Calculated properties

SiSSe [P3m1], +2.25% shear strain between [1-100] and [0001] / PET-OMat-S+D3(BJ) (machine-learned potential) / E_strain 0.262 meV per atom / shearing stress 0.124 GPa
PtNiGe2 [Pmc2_1], biaxially strained by +1.2% in the (001) plane / PET-MAD-S 1.6 (machine-learned potential) / E_strain 1.570 meV per atom / average in-plane stress (tensile positive) 1.341 GPa
ordered Hf0.25Zr0.75O2 [Pmm2], biaxially strained by +0.5% in the (010) plane / SevenNet-l3i5 (machine-learned potential) / E_strain 0.405 meV per atom / average in-plane stress (tensile positive) 1.095 GPa
silica (SiO2) [C2], biaxially strained by +2% in the (001) plane / Tersoff (force field) / E_strain 4.506 meV per atom / average in-plane stress (tensile positive) 1.955 GPa
In2GaAs3 [I-4m2], -2.4% (001) biaxial strain, out-of-plane dimension fixed / PET-OMat-S (machine-learned potential) / E_strain 12.07 meV per atom / average in-plane stress (tensile positive) -3.064 GPa
W5Ge3 [P6_3/mcm], biaxially strained by +0.75% in the (0001) plane / PET-MAD-S 1.6 (machine-learned potential) / E_strain 2.440 meV per atom / average in-plane stress (tensile positive) 3.414 GPa
ordered W0.25Mo0.75Se2 [Pmm2], shear strain of +1.2% between the [100] and [010] directions / PET-MAD-S 1.6+D3(BJ) (machine-learned potential) / E_strain 0.068 meV per atom / shearing stress 0.124 GPa
ordered SrHf0.5Ti0.5O3 [Amm2], biaxially strained by -1% in the (001) plane / PBEsol / E_strain 2.866 meV per atom / average in-plane stress (tensile positive) -3.359 GPa
MnNi3Al2 [P4/mmm], -1.5% strain applied along the [100] axis / PET-OMat-S (machine-learned potential) / E_strain 0.290 meV per atom / uniaxial stress (tension positive) -0.590 GPa
HfZr2NbO8 [Pmm2], biaxially strained by +1% in the (001) plane / MACE-MPA-0 (machine-learned potential) / E_strain 3.784 meV per atom / average in-plane stress (tensile positive) 5.250 GPa
RuNiAl2 [P4/mmm], +3.6% strain applied along the [001] axis / PBE (remark: doubtful: it includes the strain energy of another functional's geometry) / E_strain 0.690 meV per atom
ThTc2Si2 [I4/mmm], biaxially strained by +1.6% in the (001) plane / SevenNet-l3i5 (machine-learned potential) / E_strain 4.580 meV per atom / average in-plane stress (tensile positive) 2.559 GPa
colquiriite LiCAF, biaxially strained by -1% in the (0001) plane / PBE / E_strain 1.139 meV per atom / average in-plane stress (tensile positive) -1.128 GPa
CuAl7 [C2/m], biaxially strained by -1.2% in the (001) plane / PET-OMat-S (machine-learned potential) / E_strain 1.513 meV per atom / average in-plane stress (tensile positive) -1.335 GPa
Cs2PbCdBr6 [Pmm2], -1.2% strain applied along the [010] axis / LDA / E_strain 0.360 meV per atom / uniaxial stress (tension positive) -0.251 GPa
Ca2FeMoO6 [P21/c], -3% biaxial strain in the (010) plane / PBEsol (remark: doubtful) / E_strain 20.48 meV per atom / average in-plane stress (tensile positive) -10.42 GPa
CuCrHfSe4 [P2/m], +2% uniaxial strain along [001], other dimensions held / PET-OMat-S (machine-learned potential) / E_strain 2.142 meV per atom / uniaxial stress (tension positive) 1.617 GPa
Ga3AlIn2N6 [P31m], -1.5% strain applied along the [1-100] axis / GFN1-xTB (tight binding) / E_strain 1.136 meV per atom / uniaxial stress (tension positive) -1.752 GPa
CdHgSe2 [P-4m2], +1% biaxial strain in the (001) plane, other dimensions held / PBE+D3(BJ) / E_strain 1.696 meV per atom / average in-plane stress (tensile positive) 0.979 GPa
Al3B5N8 [Cm], +2% strain applied along the [100] axis / PET-OMat-S (machine-learned potential) / E_strain 4.431 meV per atom / uniaxial stress (tension positive) 9.256 GPa
WCrGe2Si2 [Amm2], biaxially strained by -1% in the (100) plane / LDA / E_strain 4.183 meV per atom / average in-plane stress (tensile positive) -5.320 GPa
BiSbTe3 [R3m], +2.25% strain applied along the [1-100] axis / PET-OMat-S+D3(BJ) (machine-learned potential) / E_strain 1.909 meV per atom / uniaxial stress (tension positive) 0.823 GPa
Cd3Zn3S4Se2 [P3m1], biaxially strained by -3% in the (0001) plane / Stillinger-Weber (force field) / E_strain 18.47 meV per atom / average in-plane stress (tensile positive) -4.327 GPa
CdZnSn2O6 [R3], -0.75% biaxial strain in the (10-10) plane / LDA / E_strain 1.119 meV per atom / average in-plane stress (tensile positive) -1.732 GPa